Calculated properties

[RPBE] Si, 2D form (remark: without LO-TO splitting): ω_max(Γ) = 576 cm^-1
[DFT-PBE] Hf5MnSn3 in P63/mcm: largest on-site spin moment = 0.150 μB
[PBE+D3(BJ)] Mg4AsI5 in I4/mmm: atomic volume = 33 Å³/atom
[DFT-PBE] MoZr2VN4 in P4mm: atomic volume = 11 Å³/atom
[PET-OMat-S (machine-learned potential)] Ce2BiO2 in I4/mmm, +3% (100) biaxial strain: elastic strain energy = 13.54 meV per atom, ⟨σ∥⟩ (tension positive) = 3.076 GPa
[PET-OMAD-S+D3(BJ) (machine-learned potential)] LiScS2 in R-3m, -3% (0001) biaxial strain (remark: without LO-TO splitting): ω_max(Γ) = 402 cm^-1
[vdW-DF-C09] VReS3Te in P3m1: magnetic moment per atom = 0.1 μB per atom
[GFN1-xTB (tight binding)] Ga7P6As in R3m: C44 = 33.70 GPa, isotropic Poisson ratio (VRH) = 0.262, empirically estimated Vickers hardness = 5.710 GPa, longitudinal wave speed cL in a polycrystal = 5.473 km s⁻¹, aggregate shear-wave velocity VS = 3.108 km s⁻¹, Debye temperature ΘD from the average sound velocity = 363.4 K